Crystal	Space group	Case	Theory	Remark	Result
ordered Si0.5Ge0.5O2	P1	+1% (100) biaxial strain	DFT-HSE06	-	computed band gap 6.38 eV
La2InNiB2N2	P-4m2	-	HISS+SOC	-	DOS within ~0.2 eV of EF 0.251 states/eV per atom
MgLu2IrO6	R-3	-	DFT-HSE06	-	net spin moment 0.10 μ_B/atom
Ga2OsTi	F-43m	-	LAK	-	mean atomic volume 14.9 Å3/atom
Zn3PdCu2	P4/mmm	-	rVV10	doubtful: it includes the strain energy of another functional's geometry	formation energy from the elements -0.20 eV/atom
Ga3AsSb2	P3m1	at 4 GPa	GAM	-	computed band gap 0.00 eV
Ag2KPO4	I-42m	-	DFT-PBEsol	-	effective mass of electrons 0.39 m₀
SnF4	I-43m	at 6 GPa	PET-OMat-S+D3(BJ) (machine-learned potential)	without LO-TO splitting	highest Γ-point phonon frequency 586 1/cm
Zn2AsBr	I-42d	-	DFT-r2SCAN	without LO-TO splitting	highest Γ-point phonon frequency 299 1/cm
WPt5	P-62m	-	DFT-r2SCAN	-	length of lattice vector a 4.815 Å; cell parameter along the c axis 4.561 Å; theoretical density 21.02 g/cm^3; mean nearest-neighbor separation 2.753 Å; distance from tungsten to the closest atom in its first coordination shell 2.772 Å; longest W–neighbour distance in the first coordination sphere 2.780 Å
AgBaSeF	P4/nmm	-	LDA (VWN)	-	computed band gap 1.06 eV
Ni2Y2Te	P-6m2	+1% (0001) biaxial strain	DFT-HSE06	-	mean atomic volume 22.5 Å3/atom
V3Sb	Pm-3n	on the lattice of V3Ge	DFT-r2SCAN	-	mean nearest-neighbor separation 2.438 Å; average of the 12 shortest interatomic distances from the Sb site 2.647 Å
Cu4Co4Pt2MnNi	I4/mmm	-	DFT (LDA)	doubtful: it includes the strain energy of another functional's geometry	formation energy from the elements 0.15 eV/atom
Mg2Cd2ZnS5	Imm2	-	revTPSS	-	computed band gap 2.14 eV
CuNCO	Cmcm	-	r2SCAN+D3(BJ)	-	effective mass of electrons 0.58 m₀